(10$\bar{1}$4) surface of CoCl$_2$, ligand transfer Cl* + Zn(C2H5)2 → C2H5* + ZnCl(C2H5), which hands C2H5 to a top Co atom (originally bonded to 5 Cl), 1.49 nm² cell
functional: r2SCAN+rVV10
interatomic C-Co distance in the activated complex (bond made by the reaction): 2.11 Å
interatomic Zn-Cl distance in the activated complex (bond made by the reaction): 2.54 Å
r(Zn-C) at the TS, bond broken: 2.18 Å
r(Cl-Co) at the TS, bond broken: 2.69 Å
lower bound on the imaginary frequency of the first-order saddle point: 187 cm-1